First-principles data

We ran HSE06 hybrid DFT on Fr2Mn2BrCl5 [Amm2] (remark: not the ground state) and found that its average volume per atom is 32.0 A^3/atom.